{"compound": "Sn5CdTeSe5", "space_group": "Cm", "method": "r2SCAN", "electron band mass [m₀]": 0.20}
{"compound": "Ca2MgAsBi", "space_group": "Cmc21, orthorhombic", "method": "r2SCAN", "electron band mass [m₀]": 0.34}
{"compound": "CsHgInCl6", "space_group": "P312", "method": "r²SCAN+D3(BJ)+SOC", "electron band mass [m₀]": 0.76}
{"compound": "CsHg2TlTe2Se2", "space_group": "C2, monoclinic", "method": "LAK", "electron band mass [m₀]": 0.31}
{"compound": "HgZnSSe", "space_group": "Cm, monoclinic", "method": "N12", "electron band mass [m₀]": 0.06}
{"compound": "gallium aluminum nitride Ga2Al3N5", "space_group": "C2/m, monoclinic", "method": "PBEsol", "remark": "doubtful", "electron band mass [m₀]": 0.35}
{"compound": "BaCaAuO2Cl", "space_group": "P2/m", "method": "PBEsol", "electron band mass [m₀]": 0.61}
{"compound": "Bi4S5Se", "space_group": "C2/m, monoclinic", "method": "r2SCAN", "remark": "doubtful", "electron band mass [m₀]": 0.23}
{"compound": "AgC4N3", "space_group": "Ima2, orthorhombic", "method": "HSE06+D3(BJ)", "remark": "doubtful", "electron band mass [m₀]": 3.40}
{"compound": "gallium selenide GaSe2", "space_group": "P-1, triclinic", "method": "HSE06+D3", "electron band mass [m₀]": 0.32}
{"compound": "Ag2Cd3HgAl2S8", "space_group": "Pm", "method": "PBEsol", "electron band mass [m₀]": 0.15}
{"compound": "ZrSn2S2Se4", "space_group": "Cm, monoclinic", "method": "HLE17", "electron band mass [m₀]": 0.99}
{"compound": "ScInGaAl2N5", "space_group": "C2221, orthorhombic", "method": "MS0", "electron band mass [m₀]": 0.31}
{"compound": "francium cesium niobium oxide FrCs2NbO4", "space_group": "I-42m, tetragonal", "method": "r2SCAN", "electron band mass [m₀]": 0.45}
{"compound": "Ag2SiSe3", "space_group": "P21/c", "method": "N12", "electron band mass [m₀]": 0.15}
{"compound": "B4PN3", "space_group": "Imm2", "method": "r²SCAN+rVV10", "electron band mass [m₀]": 0.44}
{"compound": "La4N2O3", "space_group": "C2/m", "method": "r²SCAN+rVV10", "electron band mass [m₀]": 1.00}
{"compound": "KLiAgVO4", "space_group": "I-4, tetragonal", "method": "TASK", "electron band mass [m₀]": 2.41}
{"compound": "Ga6AlInSe4S4", "space_group": "Cm", "method": "r²SCAN+D3(BJ)", "remark": "doubtful", "electron band mass [m₀]": 0.53}
{"compound": "scandium indium telluride ScInTe3", "space_group": "Cmc21, orthorhombic", "method": "HSE03", "electron band mass [m₀]": 0.44}
{"compound": "magnesium copper phosphide MgCuP", "space_group": "P63mc, hexagonal", "method": "r²SCAN+D3(BJ)-ATM", "electron band mass [m₀]": 0.34}
{"compound": "KMgSbCl6", "space_group": "P312, trigonal", "method": "PBEsol", "electron band mass [m₀]": 1.22}
{"compound": "Hf5S8Se2", "space_group": "C2/m, monoclinic", "method": "rVV10", "remark": "doubtful", "electron band mass [m₀]": 0.61}
{"compound": "SnGeSe4", "space_group": "P1, triclinic", "method": "r2SCAN", "electron band mass [m₀]": 1.07}